Simulation summary

According to r2SCAN, a Pb substitutional on In in ordered In₀.₅Al₀.₅P (space group P4̄m2, tetragonal) has a d_NN(Pb–P) at q = -1 of 2.76 Å and a Pb displacement from the ideal lattice site, charge state -1 of 0.02 Å.